Simulation summary

compound; symmetry; method; result
AgSi4Sr2Zn3; No. 115; r2SCAN meta-GGA; "strontium electric field gradient (Vzz) 1.83 ×10²¹ V/m²; asymmetry parameter of the electric field gradient at Sr 0.57; absolute value of eQV_zz/h at the strontium nucleus 13.5 MHz; highest NQR transition frequency for Sr 2.19 MHz; silver electric field gradient (Vzz) -3.22 ×10²¹ V/m²; asymmetry parameter of the electric field gradient at Ag 0.00"
O15Sr3Ta4Ti; No. 7; r2SCAN meta-GGA; "titanium electric field gradient (Vzz) 3.64 ×10²¹ V/m²; asymmetry parameter of the electric field gradient at Ti 0.06; absolute value of eQV_zz/h at the titanium nucleus 21.8 MHz; highest NQR transition frequency for Ti 4.66 MHz"
BiLa3Te3; No. 148; r2SCAN+rVV10; "lanthanum electric field gradient (Vzz) -4.01 ×10²¹ V/m²; asymmetry parameter of the electric field gradient at La 0.62; absolute value of eQV_zz/h at the lanthanum nucleus 20.0 MHz; highest NQR transition frequency for La 4.10 MHz; bismuth electric field gradient (Vzz) 2.94 ×10²¹ V/m²; asymmetry parameter of the electric field gradient at Bi 0.00"
C2Hf4PS; No. 187; r2SCAN meta-GGA; "carbon electric field gradient (Vzz) 0.34 ×10²¹ V/m²; asymmetry parameter of the electric field gradient at C 0.00; phosphorus electric field gradient (Vzz) 0.07 ×10²¹ V/m²; asymmetry parameter of the electric field gradient at P 0.00; sulfur electric field gradient (Vzz) 2.80 ×10²¹ V/m²; asymmetry parameter of the electric field gradient at S 0.00"
Ag2LaO6Te; No. 14; r2SCAN meta-GGA; "silver electric field gradient (Vzz) -2.41 ×10²¹ V/m²; asymmetry parameter of the electric field gradient at Ag 0.87; lanthanum electric field gradient (Vzz) 16.9 ×10²¹ V/m²; asymmetry parameter of the electric field gradient at La 0.98; absolute value of eQV_zz/h at the lanthanum nucleus 84.4 MHz; highest NQR transition frequency for La 16.2 MHz"
Cl4FSb; No. 82; r2SCAN+rVV10; "antimony electric field gradient (Vzz) -14.7 ×10²¹ V/m²; asymmetry parameter of the electric field gradient at Sb 0.88; absolute value of eQV_zz/h at the antimony nucleus 193 MHz; highest NQR transition frequency for Sb 52.1 MHz; fluorine electric field gradient (Vzz) 19.1 ×10²¹ V/m²; asymmetry parameter of the electric field gradient at F 0.10"
Pt2CoAl; I4/mmm; r2SCAN meta-GGA; "cobalt electric field gradient (Vzz) -1.73 ×10²¹ V/m²; asymmetry parameter of the electric field gradient at Co 0.00; absolute value of eQV_zz/h at the cobalt nucleus 17.6 MHz; highest NQR transition frequency for Co 3.77 MHz; aluminum electric field gradient (Vzz) -0.51 ×10²¹ V/m²; asymmetry parameter of the electric field gradient at Al 0.00"
Bi3In2Mg2; No. 2; r2SCAN+rVV10; "magnesium electric field gradient (Vzz) -0.79 ×10²¹ V/m²; asymmetry parameter of the electric field gradient at Mg 0.29; absolute value of eQV_zz/h at the magnesium nucleus 3.80 MHz; highest NQR transition frequency for Mg 1.12 MHz; indium electric field gradient (Vzz) -8.08 ×10²¹ V/m²; asymmetry parameter of the electric field gradient at In 1"
BaCu2Ge; No. 59; r2SCAN meta-GGA; "barium electric field gradient (Vzz) -9.17 ×10²¹ V/m²; asymmetry parameter of the electric field gradient at Ba 0.29; absolute value of eQV_zz/h at the barium nucleus 52.3 MHz; highest NQR transition frequency for Ba 26.5 MHz; copper electric field gradient (Vzz) 8.02 ×10²¹ V/m²; asymmetry parameter of the electric field gradient at Cu 0.12"
AsGa2Sr5; No. 140; r2SCAN meta-GGA; "gallium electric field gradient (Vzz) -4.47 ×10²¹ V/m²; asymmetry parameter of the electric field gradient at Ga 0.84; absolute value of eQV_zz/h at the gallium nucleus 18.5 MHz; highest NQR transition frequency for Ga 10.3 MHz; arsenic electric field gradient (Vzz) 2.47 ×10²¹ V/m²; asymmetry parameter of the electric field gradient at As 0.00"
ScMg4Pd15; P4/mmm; r2SCAN meta-GGA; "scandium electric field gradient (Vzz) -0.24 ×10²¹ V/m²; asymmetry parameter of the electric field gradient at Sc 0.00; absolute value of eQV_zz/h at the scandium nucleus 1.26 MHz; highest NQR transition frequency for Sc 0.269 MHz"
LiCl2; P-1; r2SCAN+rVV10; "lithium electric field gradient (Vzz) -0.053 ×10²¹ V/m²; asymmetry parameter of the electric field gradient at Li 0.52; absolute value of eQV_zz/h at the lithium nucleus 0.052 MHz; highest NQR transition frequency for Li 0.027 MHz"
LaPTeY; No. 160; r2SCAN+rVV10; "phosphorus electric field gradient (Vzz) 0.12 ×10²¹ V/m²; asymmetry parameter of the electric field gradient at P 0.00; tellurium electric field gradient (Vzz) 3.55 ×10²¹ V/m²; asymmetry parameter of the electric field gradient at Te 0.00"
In3Mg2Rh2; No. 12; r2SCAN meta-GGA; "magnesium electric field gradient (Vzz) -1.63 ×10²¹ V/m²; asymmetry parameter of the electric field gradient at Mg 0.20; absolute value of eQV_zz/h at the magnesium nucleus 7.85 MHz; highest NQR transition frequency for Mg 2.34 MHz; rhodium electric field gradient (Vzz) -6.63 ×10²¹ V/m²; asymmetry parameter of the electric field gradient at Rh 0.06"
CoGeZr; No. 129; r2SCAN meta-GGA; "zirconium electric field gradient (Vzz) -1.89 ×10²¹ V/m²; asymmetry parameter of the electric field gradient at Zr 0.00; absolute value of eQV_zz/h at the zirconium nucleus 8.03 MHz; highest NQR transition frequency for Zr 2.41 MHz; cobalt electric field gradient (Vzz) -2.73 ×10²¹ V/m²; asymmetry parameter of the electric field gradient at Co 0.00"
Ir2Mg3RhY3; No. 189; r2SCAN meta-GGA; "rhodium electric field gradient (Vzz) -0.45 ×10²¹ V/m²; asymmetry parameter of the electric field gradient at Rh 0.00"
Ag2Ba8In3; No. 65; r2SCAN meta-GGA; "silver electric field gradient (Vzz) -2.71 ×10²¹ V/m²; asymmetry parameter of the electric field gradient at Ag 0.03"
Am5N6Y; No. 12; r2SCAN meta-GGA; "yttrium electric field gradient (Vzz) -0.18 ×10²¹ V/m²; asymmetry parameter of the electric field gradient at Y 0.47"
Na2FeF6; I4/mmm; r2SCAN+U; "sodium electric field gradient (Vzz) -0.058 ×10²¹ V/m²; asymmetry parameter of the electric field gradient at Na 0.00; absolute value of eQV_zz/h at the sodium nucleus 0.147 MHz; highest NQR transition frequency for Na 0.073 MHz; iron electric field gradient (Vzz) 7.20 ×10²¹ V/m²; asymmetry parameter of the electric field gradient at Fe 0.00"
K3Ta2BS11; Cc; r2SCAN+rVV10; "boron electric field gradient (Vzz) 2.25 ×10²¹ V/m²; asymmetry parameter of the electric field gradient at B 0.26; absolute value of eQV_zz/h at the boron nucleus 2.20 MHz; highest NQR transition frequency for B 1.11 MHz"
FrBePO4; Pnma; r2SCAN meta-GGA; "francium electric field gradient (Vzz) 11.8 ×10²¹ V/m²; asymmetry parameter of the electric field gradient at Fr 0.04; beryllium electric field gradient (Vzz) -0.10 ×10²¹ V/m²; asymmetry parameter of the electric field gradient at Be 0.39; absolute value of eQV_zz/h at the beryllium nucleus 0.128 MHz; highest NQR transition frequency for Be 0.066 MHz"
As3La2Pd6; No. 189; r2SCAN meta-GGA; "lanthanum electric field gradient (Vzz) 3.57 ×10²¹ V/m²; asymmetry parameter of the electric field gradient at La 0.00; absolute value of eQV_zz/h at the lanthanum nucleus 17.8 MHz; highest NQR transition frequency for La 3.81 MHz; arsenic electric field gradient (Vzz) 2.44 ×10²¹ V/m²; asymmetry parameter of the electric field gradient at As 0.71"
Ni2Ti4Zr; No. 65; r2SCAN meta-GGA; "zirconium electric field gradient (Vzz) 1.25 ×10²¹ V/m²; asymmetry parameter of the electric field gradient at Zr 0.90; absolute value of eQV_zz/h at the zirconium nucleus 5.30 MHz; highest NQR transition frequency for Zr 1.43 MHz; nickel electric field gradient (Vzz) -0.39 ×10²¹ V/m²; asymmetry parameter of the electric field gradient at Ni 0.61"
Cr3Ir3Rh2; No. 71; r2SCAN meta-GGA; "rhodium electric field gradient (Vzz) 2.69 ×10²¹ V/m²; asymmetry parameter of the electric field gradient at Rh 0.04"